Simulation summary

## trigonal Cr2 Mn1 O8 (space group P-3), two-dimensional crystal, 2-layer
rVV10 results
ionization energy: 8.50 eV

## trigonal As4 Ga1 In5 P2 (space group P3m1), neutral indium on the phosphorus site (InP) (next to 4 In), 36-atom supercell
GGA-PBEsol results
remark: doubtful
net spin moment of the cell: 0.257 μB
largest spin moment on one atom: 0.041 μB

## monoclinic Ag1 Al15 Ni2 Ti3 (space group Cm)
r²SCAN results
density of states within about 0.4 eV of the Fermi level: 0.471 states/eV per atom
energy of mixing from TiNiAl5 and TiAgAl5 in the R3m structure: 11.46 meV/atom

## CrB-type NbB, chlorine on the boron site (ClB), substitution level 1/14
GGA-PBEsol results
substitution energy: 4.84 eV

## HfTaVC2 (space group R3m)
HSE06 results
calculated band gap: 0.00 eV

## NiMoO4 (space group Cmcm)
GGA-PBEsol results
formation energy: -1.55 eV per atom
measured: NiMoO4 (C2/m): formation enthalpy = -251.3 kcal/mol (298 K)

## Mg2Ni4C (space group I41/amd)
BLYP results
remark: doubtful: it includes the strain energy of another functional's geometry
formation energy: -0.21 eV per atom

## Rh3Al4 (space group R-3m)
LDA results
remark: doubtful: it includes the strain energy of another functional's geometry
formation energy: -0.92 eV per atom

## orthorhombic N6 Sr1(010) (space group Fddd), d_slab = 11.5 Å
GGA-PBEsol results
electron affinity: 2.26 eV

## Ga1 In3 Se2 Te2, two-dimensional crystal
r²SCAN results
energy of mixing from In3GaSe4 and In3GaTe4 as such sheets: 16.39 meV/atom

## kotulskite (PdTe)
PET-MAD-S 1.6 (machine-learned potential) results
formation energy: -0.36 eV per atom
measured: formation enthalpy = -9 kcal/mol (298 K)

## trigonal Ba1 Mn1 P2 Se8(10-10) (space group P-3), d_slab = 10.5 Å
HSE06 results
electron affinity: 5.60 eV

## PrVO3 (space group Pm-3m)
HSE06 results
magnetic moment: 0.53 μB per atom

## monoclinic Ga2 In2 O8 Sn1 (space group C2/m)
TASK results
calculated widest gap near the Fermi level: 3.238 eV
calculated gap between filled and empty levels: 3.238 eV

## laurionite-type SrHOI(010), d_slab = 10.5 Å
r²SCAN+rVV10 results
calculated band gap: 3.99 eV

## Sr3Al2Ge2, (010) film, about 7 Å thick
r²SCAN results
density of states within about 0.2 eV of the Fermi level: 0.563 states/eV per atom

## cubic Cu3 Ir4 O12 (space group Im-3)
optB88-vdW results
density of states within about 0.4 eV of the Fermi level: 0.784 states/eV per atom

## orthorhombic Al1 O1 Zr3 (space group Cmcm), neutral aluminum monovacancy (VAl), 30-atom supercell
r²SCAN results
density of states within about 0.4 eV of the Fermi level: 0.605 states/eV per atom

## monoclinic Pt3 S5 Se5 Ti2 (space group Cm)
rVV10 results
remark: doubtful: the gap is so narrow that the bands may be crossed or inverted
calculated smallest direct gap: 0.176 eV

## monoclinic Ge1 Ni1 P3 (space group Cc)
PET-OMat-S (machine-learned potential) results
bulk modulus: 97 GPa

## InGa3Al2N6 (space group Pmm2)
r²SCAN results
lattice constant a: 3.199 Å
lattice constant b: 9.679 Å
lattice constant c: 4.518 Å

## tetragonal Ag1 Cu1 La1 Y1(110) (space group P4mm), d_slab = 5.0 Å
HSE06 results
remark: doubtful: it includes the strain energy of another functional's geometry
surface energy: 0.91 J/m²

## orthorhombic ordered Bi2Te1.5S1.5 (space group Pmn2_1)
MACE-MPA-0 (machine-learned potential) results
remark: doubtful: it includes the strain energy of another functional's geometry
formation energy: -0.23 eV per atom

## orthorhombic Cl1 H2 Li1 O1 (space group Pmma), nitrogen on the oxygen site (NO), substitution level 1/8
DD-RSH-CAM results
calculated gap between filled and empty levels: 6.714 eV
net spin moment of the cell: 1 μB
largest spin moment on one atom: 0.314 μB

## monoclinic Ga1 Ir2 Ti8(100) (space group C2/m), d_slab = 11.3 Å
HISS results
remark: doubtful: it includes the strain energy of another functional's geometry
surface energy: 2.70 J/m²

## Ti10Sn7 (space group P-31m)
r²SCAN+SOC results
density of states within about 0.4 eV of the Fermi level: 0.819 states/eV per atom

## orthorhombic Au2 Mn1 Sn6 (space group Immm)
r²SCAN results
lattice constant a: 4.493 Å
lattice constant b: 6.620 Å
lattice constant c: 14.85 Å
density: 8.729 g/cm³
mean distance to the nearest neighbour: 2.847 Å
shortest distance between two atoms: 2.846 Å

## trigonal Al1 In3 N6 Sc2 (space group P31m), oxygen on the nitrogen site (ON) (next to 3 In and 1 Sc), 16.7% O substitution
r²SCAN results
reflectance at 589 nm: 12.97 %
refractive index at 589 nm: 2.071
refractive index at 193 nm: 2.118
extinction coefficient at 193 nm: 1.654

## cubic Mg1 Pd1 Pt6 (space group Fm-3m), neutral platinum monovacancy (VPt), 32-site supercell, all Δμ = 0 relative to the elemental phases
SG4 results
remark: doubtful: it includes the strain energy of another functional's geometry
formation energy: 2.02 eV

## rhombohedral Al3 Fe8(10-11) (space group R-3m), d_slab = 10.3 Å
EAM (force field) results
surface energy: 1.71 J/m²

## Sc2In2GaN5 (space group R-3m), neutral Sc-on-In antisite, 30-atom cell
MN12-SX results
calculated widest gap near the Fermi level: 2.647 eV
calculated gap between filled and empty levels: 2.647 eV

## tetragonal Pt9 Sc2 Zn1 (space group P4/mmm), neutral interstitial hydrogen (H_i), 24-atom supercell
WC results
density of states within about 0.4 eV of the Fermi level: 0.614 states/eV per atom